compound; symmetry; case; theory; remark; result
amorphous InGaZnO4; -; "O atom (bonded to 1 In and 3 Zn; 3.47 Å from the defect) at an O vacancy holding one H (charge -1; as H on metal; the missing O was bonded to 2 Ga and 1 Zn; nearest metals Ga at 1.4 Å, Zn at 1.9 Å, Ga at 2.3 Å, Ga at 3.0 Å and Zn at 3.4 Å)"; HSE06 on r²SCAN geometries; "such values missed their lab check; a learned potential made the glass; it may ionize in a larger cell; metals trap two of the electrons, and in HSE06 such forms are almost never as stable as charge +1"; ¹⁷O quadrupolar coupling constant C_Q -2.96 MHz
β-phase PbF2(111); -; reaction PbCl2* → Pb vacancy + PbCl2(g) at a top Pb atom (originally bonded to 7 F), in-plane supercell area: 1.35 nm2; rev-vdW-DF2//r²SCAN+rVV10; "not checked against measurements; may include a rearrangement of the surface; the vacancy's form may be peculiar to r2SCAN+rVV10"; energy cost of releasing the etch product from the surface into the gas phase 2.74 eV
Si2Cl6 on GaN(0001), top Ga atoms three-quarters NH2-terminated and one-quarter NH3-terminated; -; coverage 0.95 per nm², reacted: split into Si2NH2Cl5 (with NH2 from the surface, unbound) and Cl (on Ga), 1 Si-Cl bond opened; rev-vdW-DF2//r²SCAN+rVV10; "not checked against measurements; the slab has an unscreened polarization field; other products may be lower"; adsorption energy of the reacted state relative to the gas-phase molecule (negative if exothermic) -1.48 eV
hydroxylated α-Al2O3(0001) (5.1 terminal OH nm⁻², 5.1 bridging OH nm⁻²); -; reaction O-H* + GaMe3 → O-GaMe2* + CH4 (first ligand exchange), computational cell spanning 1.37 nm^2; r²SCAN+rVV10; -; "pre-reaction HOMO level of the slab relative to E_vac -7.48 eV; vacuum-referenced LUMO level of the slab prior to the reaction -1.76 eV; surface-normal dipole of the simulation cell at the TS minus that of the surface before reaction (positive outwards) 0.32 e Å"
reaction SiH3N(CH3)2* → N(CH3)2* + SiH3* on Si-terminated PtSi(011) (axes b < a < c) precovered with 3.8 CH2CHCH2 per nm²; -; periodic surface cell of 1.58 square nanometres; rev-vdW-DF2; "this method missed its lab check on clean surfaces' barriers; it binds differently on the clean surface"; difference in gas-referenced transition-state energy between the covered and clean surfaces (covered − clean) 0.84 eV
diamond cubic Si; Fd-3m; Cd on Si's site, net spin 3 μB at charge +1 and 2 μB at charge 0; HISS; "the spin is unsure; such values missed their lab check"; "lattice relaxation energy in charge state +1, starting from the relaxed structure of charge state 0 0.16 eV; Huang–Rhys factor in charge state +1, starting from the geometry of charge state 0 6.8; accepting-mode phonon energy ħΩ for charge state +1, along the +1/0 configuration coordinate 23 meV; lattice relaxation energy in charge state 0, starting from the relaxed structure of charge state +1 0.16 eV; Huang–Rhys factor in charge state 0, starting from the geometry of charge state +1 6.4; accepting-mode phonon energy ħΩ for charge state 0, along the +1/0 configuration coordinate 25 meV"
rhombohedral LaAlO3; R-3c; Cr on Al's site, in its lowest form at each charge; DD-r²SCAN; "rough, as the host's stress is far from linear; the supercell may bias an open shell's anisotropy; not checked against measurements"; "lowest principal value of the defect elastic dipole, q = +2, Fermi energy at the valence-band maximum (expansion positive) 0.6 eV; elastic dipole tensor, middle principal component, q = +2, EF at VBM, positive if the defect expands the lattice 1.9 eV; largest principal value of the elastic dipole tensor in charge state +2 with the Fermi level at the VBM (positive for lattice expansion) 3.0 eV"
tetragonal TiSrO3; I4/mcm, no. 140; Os-for-Ti substitution, charge +1, spin 3/2, about C1 symmetry, nucleus: O with 1 Os at 1.95 Å, 1 Ti at 1.98 Å and 2 Sr at 2.70 Å, 1.95 Å from the atom with the most spin, mean of 2 alike; HSE06; some of the distortion may be the host's own; "isotropic hyperfine parameter a for ¹⁷O -1.65 MHz; A_dip(¹⁷O) (A∥ = A_iso + 2A_dip) 3.39 MHz; ¹⁷O nuclear quadrupole coupling e²Qq/h -4.00 MHz; EFG asymmetry parameter η 0.02; spin density integrated over the atom's Voronoi cell 0.128 electrons; integrated s spin density inside the atomic PAW sphere 0.001 electrons"
diamond(100)(2×1) with a single F on every dimer atom; -; etch step (*C)2(*CF)CF + HF(g) → (*C)(*CF)CF2 + *CH (HF breaking the C-C back bond), lateral cell size: 1.01 nm²; rev-vdW-DF2//r²SCAN+rVV10; r2SCAN+rVV10 missed its lab check on barriers; "intrinsic activation barrier (referenced to the adsorbed reactants) 6.78 eV; transition-state energy relative to the separated reactants 6.71 eV; activation energy of the reverse reaction 2.02 eV; overall barrier height (largest energy of any state relative to any preceding state) 6.78 eV"
bare amorphous HfO2 substrate; -; "C atom (in C5H7O2; bonded to O and 2 C; one of 2 alike) of reacted acetylacetone (enol) (split into C5H7O2 (on Hf) and H (on O)), adsorbed at a surface density of 0.84 × 10¹⁴ per cm²"; r²SCAN on r²SCAN+rVV10 geometries; "one small patch, and a learned potential made the glass; other products may be lower; less sure, as electrons probably drifted into a level that the hole pulls down"; "Bader charge on core-ionised C, counting the hole's positive charge -0.39 e; number of electrons gained by the adsorbate on core-hole formation from Bader analysis, which overestimates the charge transfer 0.22"
HfZrO4; Pc; Sc on Hf's site next to Si on Hf's site, polar orthorhombic phase, Hf and Zr in alternate (001) planes, charge 0, spin 1/2, about C1 symmetry, nucleus: Zr with 7 O at 2.04 to 2.34 Å, 3.53 Å from the atom with the most spin; DD-PBE0 on HSE06 geometries; a lower, rearranged state exists; "CQ(⁹¹Zr) -33.6 MHz; spin density integrated over the atom's Voronoi cell -0.002 electrons"
amorphous indium gallium zinc oxide with an atomic ratio of In:Ga:Zn = 3:2:1; -; "O atom (bonded to 3 In; 2.54 Å from the defect) at an O vacancy holding two H (charge 0; as two H on metals; the missing O was bonded to 1 In, 1 Ga and 1 Zn; nearest metals Ga at 1.8 Å, Zn at 1.9 Å, In at 2.2 Å, Ga at 3.2 Å and Ga at 3.5 Å)"; r2SCAN; "not checked against measurements; a learned potential made the glass; with the core hole its sign may differ"; "O 1s binding energy shift in the initial-state approximation, relative to the O mean in the pristine film -0.21 eV; initial-state oxygen 1s core-electron binding energy minus that of the same atom without the defect 0.12 eV"
(0001) LaF3 surface; -; "ligand transfer F* + TiCl4 → Cl* + TiFCl3, which hands Cl to a top La atom (originally bonded to 9 F; already with 1 Cl in place of as many F), in-plane supercell area: 1.33 nm2"; RPBE//r²SCAN+rVV10; "not checked against measurements; other bonds change too"; "adsorption energy before reaction (negative if bound) 0.19 eV; reaction energy at infinite separation of both reactants and products -0.14 eV; reaction energy from the separated reactants to the adsorbed products, before desorption 0.14 eV; energy change on desorption of the gaseous product -0.29 eV"
the intermediate in the aqueous cleavage of the Si-F bond of Si(OH)3-F by OH⁻; -; "1 further explicit water, etchant at 1 mol/L, associative path; at this point: adduct"; ωB97M-V/SMD//B3LYP-D4; -; "WBI of the Si–F bond to the leaving group 0.45; net atomic charge of the silicon centre from intrinsic atomic orbitals 1.90 e; IAO atomic charge on the departing F atom -0.68 e"
an O vacancy in amorphous In-Nb oxide (In:Nb = 5:1); -; Fermi level at the conduction band minimum, against ½O2; HSE06; "a learned potential made the glass; not checked against measurements; single trapped electrons weren't searched, and may be lower in hybrids"; site-to-site variation (standard deviation) of ΔHf for the defect with charge +2 0.42 eV
amorphous In-Zn oxide (In:Zn = 1:5); -; "Zn atom (bonded to 4 O; 3.04 Å from the defect) at interstitial H (charge -1; as H on metal; nearest metals In at 1.8 Å, Zn at 1.8 Å, Zn at 2.8 Å, Zn at 2.9 Å and Zn at 3.0 Å)"; r2SCAN; "not checked against measurements; a learned potential made the glass; usually not the lowest form at this charge; without the cell's charged background, about 0.2 eV higher per unit of positive charge; with the core hole its sign may differ"; "Zn 1s binding energy shift in the initial-state approximation, relative to the Zn mean in the pristine film 0.04 eV; initial-state zinc 1s core-electron binding energy minus that of the same atom without the defect 0.00 eV"
amorphous indium gallium oxide with an atomic In:Ga ratio of 3:1; -; "metal with a share of the trapped electrons at an O vacancy holding one H (charge -1; with two electrons trapped on metals)"; r²SCAN ΔSCF; "not checked against measurements; a learned potential made the glass; most sites may ionize in a larger cell; some sites aren't minima in HSE06; some sites include a lasting rearrangement of the glass; most sites are probably less stable than at charge +1"; "1σ of the Ga 2p CLS (N = 8 sites with Ga as that atom) 0.26 eV; 1σ of the In 3d CLS (N = 25 sites with In as that atom) 0.24 eV"
gas-phase reaction TaF5 + CH3SH → Ta(CH3S)F4 + HF; -; -; collision-limit rate theory on ωB97M-V//ωB97X-D3(BJ); "this method missed its lab check on rates; no saddle was found, and the real rate may be far lower"; "upper bound on log10(reaction probability per collision) at 100 °C (high-pressure limit) -9.8; upper bound on log10(reaction probability per collision) at 200 °C (high-pressure limit) -7.9; upper bound on log10(reaction probability per collision) at 300 °C (high-pressure limit) -6.6; upper bound on log10(reaction probability per collision) at 400 °C (high-pressure limit) -5.7"
Ge on W's site in amorphous W2C; -; mean over sites; r2SCAN; a learned potential made the glass; "Bader charge of Ge -0.05 e; volume of the Bader basin of Ge 14.7 Å³; Ge magmom 0 μB; minimum interatomic distance to Ge 2.40 Å"
hydroxylated hexagonal La2O3(0001), with 10.0 OH per nm²; -; "surface O atom (bonded to H and 2 La, and to Hf of the adsorbate; 0.1 Å below the adsorbate-free surface's top heavy atom) beside the adsorbed product of the step O-Hf(C5H5)(NMe2)2* + H2O → O-Hf(C5H5)(NMe2)(OH)* + HNMe2 (earlier: HfCp(NMe2)3 binds at O-H and loses NMe2 as HNMe2), coverage 0.83 per nm²"; PBEsol ΔSCF on r²SCAN+rVV10 geometries; "its lab check passed, but had no case like this; one of several forms of this termination; the surface is metastable, as it has a lower form; the product may have lower forms; a little less sure, as it converged slowly"; O 1s core-level binding energy (CLBE, from the surface's pre-adsorption vacuum level, aligned to one measured peak) 534.83 eV
w-AlN; -; Cr-for-Al substitution, spin-polarized, total moment 3 μB at charge state 0 and 4 μB at charge state -1; DD-r²SCAN; such values missed their lab check; "photoluminescence linewidth at 0 K for recombination of a conduction-band electron with the defect in charge state 0 0.62 eV; photoluminescence linewidth at 0 K for recombination of a valence-band hole with the defect in charge state -1 0.60 eV"
short-circuited RhAl(001)/Al0.67Sc0.33N(0001)/RhAl(001) capacitor with a wurtzite film and Rh-terminated electrodes; -; 8 cation planes thick, ordered alloy with zigzag chains of the rarer cation, CsCl-type RhAl strained to fit the film, abrupt single-domain model, polarized from bottom to top, with one N moved from the film's outermost layer into the electrode at the top interface, one per 83 Å², neutral cell, planes counted from the interface that the polarization points away from; r²SCAN+rVV10; "not checked against measurements; the electrode is strained by up to 5.3%"; "mean cation Bader charge q_Bader in cation plane 1 2.21 e; mean cation Bader charge q_Bader in cation plane 2 2.22 e; mean cation Bader charge q_Bader in cation plane 3 2.23 e; mean cation Bader charge q_Bader in cation plane 4 2.23 e; mean cation Bader charge q_Bader in cation plane 5 2.23 e; mean cation Bader charge q_Bader in cation plane 6 2.22 e"
MoP; P-6m2; Re on Mo's site; PBEsol on r²SCAN geometries; not checked against measurements; heat of solution of rhenium (references: bulk Re and bulk Mo) 0.88 eV
Ru(Me-amd)2(CO)2 adsorbed on Al/Ru-terminated RuAl(110); -; Me-amd: N,N'-dimethylacetamidinate; rev-vdW-DF2; some starts fell apart, so it may be short-lived; "shortest adsorbate-to-substrate O–Ru bond distance 2.24 Å; max. C-N bond length (adsorbate) 1.48 Å; d_C–C of the adsorbed species 1.51 Å; max. Ru-N bond length (adsorbate) 2.22 Å; max. Ru-C bond length (adsorbate) 2.13 Å; max. C-O bond length (adsorbate) 1.25 Å"